ZrPd2Cu (Pmmn), (100) surface, 6.8 Å film
functional: rev-vdW-DF2
density of electronic states g(E) within roughly 0.2 eV on either side of the Fermi level: 0.351 states/eV per atom

MnCoSb (manganese cobalt antimonide) (Fm-3m, No. 225), gallium atom occupying an antimony lattice site (site 1 of 2), 1 in every 8 substituted
functional: DFT-PBEsol
density of electronic states g(E) within roughly 0.4 eV on either side of the Fermi level: 0.442 states/eV per atom
spin polarisation near the Fermi level: 23.93 %
total spin moment ms of the cell: 28.11 μ_B
highest spin moment of any atom: 3.451 μ_B

Cd2HgO3 (cadmium mercury oxide) (R-3m, No. 166), (10-10) slab, 5.9-Å-thick slab
functional: r2SCAN+D4
surface energy per unit area: 0.9 J m⁻²

Cs2PbTe2 (cesium lead telluride) (C2/c, No. 15), indium atom occupying a lead lattice site, 1 in every 6 substituted
functional: AM05
total spin moment ms of the cell: 1 μ_B
highest spin moment of any atom: 0.188 μ_B

W-Co-Rh compound W6CoRh5 (P1, No. 1)
functional: hybrid DFT (HSE06)
density of electronic states g(E) within roughly 0.4 eV on either side of the Fermi level: 0.612 states/eV per atom

Sc4PBi3 (Cmmm, No. 65)
functional: DFT (r2SCAN)
unit-cell edge length a: 8.326 Å
lattice parameter b: 11.69 Å
c lattice constant: 4.101 Å
density ρ: 6.970 g/cm³
average distance from each atom to its closest neighbor: 2.842 Å
average distance d_avg from P to the 6 nearest atoms: 2.771 Å

FeNiB (iron nickel boride) (Pmma, No. 51), neutral iron vacancy defect (11-fold site), calculated in a cell of 36 atoms
functional: DFT (r2SCAN)
average outward movement of the atoms coordinating the defect site: -0.059 Å
largest atomic shift in the host crystal: 0.265 Å

Cs2TlSb (cesium thallium antimonide) (Imm2, No. 44)
functional: PET-MAD-S 1.6 (machine-learned potential)
formation enthalpy: -0.5 eV atom⁻¹